Computed values

When a neutral vacancy on the Ba sublattice (VBa) in cubic Ba₂SnBiO₆ in No. 225 (40-site supercell) is calculated with r²SCAN, the average outward breathing displacement of the defect's nearest neighbours is 0.147 Å and the largest displacement of a host atom is 0.149 Å. We ran r²SCAN on a neutral vacancy on the S sublattice (VS) (site 3 of 3) in rhombohedral TiSn₃S₇Se in No. 160 (24-site supercell) and found that its average outward breathing displacement of the defect's nearest neighbours is 0.067 Å and its largest displacement of a host atom is 0.456 Å. When a neutral vacancy on the S sublattice (VS) (site 6 of 10) in rhombohedral Ta₃NbMoS₁₀ in No. 160 (45-site supercell) is calculated with r2SCAN+D3(BJ), the average outward breathing displacement of the defect's nearest neighbours is 0.218 Å and the largest displacement of a host atom is 0.549 Å. When a neutral Pd-on-Cr antisite in CrPdAu2 in P4/mmm (32-atom cell) is calculated with r²SCAN, the average outward breathing displacement of the defect's nearest neighbours is 0.009 Å and the largest displacement of a host atom is 0.024 Å. We ran r²SCAN on a neutral vacancy on the vanadium sublattice (v(V)) (site 3 of 3) in tetragonal V₃Ta₂NbC₆ in No. 99 (48-site supercell) and found that its average outward breathing displacement of the defect's nearest neighbours is 0.051 Å and its largest displacement of a host atom is 0.151 Å. When a neutral vacancy on the O sublattice (VO) (site 1 of 2) in orthorhombic CoN₂O₂I in No. 62 (48-site supercell) is calculated with r2SCAN+D3(BJ), the average outward breathing displacement of the defect's nearest neighbours is 0.117 Å and the largest displacement of a host atom is 0.253 Å. We ran r²SCAN on neutral antisite In on the Ba sublattice (InBa) in rhombohedral Ba₂Pd₃In in No. 166 (24-site supercell) and found that its average outward breathing displacement of the defect's nearest neighbours is -0.028 Å and its largest displacement of a host atom is 0.582 Å. When a neutral Ni vacancy (site 1 of 2) in FeCoNiB3 in Cm (36-atom cell) is calculated with r²SCAN, the average outward breathing displacement of the defect's nearest neighbours is -0.014 Å and the largest displacement of a host atom is 0.059 Å.